Simulation summary

hexagonal HfVOs₂P₂ [P6̄2m] by r2SCAN => volume 14 Å³/atom
tetragonal Ca₉Sb₄As₂O₂ [I4/m] by r2SCAN+rVV10 => volume 26 Å³/atom
tetragonal Mn₅Ir₂PtTe₂ [P4/nmm] by r2SCAN => volume 19 Å³/atom
Mn2BeAl [Fm-3m] by r2SCAN => volume 11 Å³/atom
tetragonal MnFe₂Se₃ [I4̄m2] by r2SCAN => volume 23 Å³/atom
rhombohedral CaZn(CO₃)₂ [R3̄] by r2SCAN => volume 11 Å³/atom
tetragonal ZnAc₂HfO₆ [I4/m] by r2SCAN => volume 14 Å³/atom